{"formula": "BaAu2SiSeS3", "sg": "P1", "xc": "r²SCAN with spin–orbit coupling", "r2SCAN band gap with spin-orbit coupling [eV]": 1.09}
{"formula": "rhombohedral CdAl4Sb4S", "sg": "No. 160", "xc": "r²SCAN with spin–orbit coupling", "r2SCAN band gap with spin-orbit coupling [eV]": 0.83}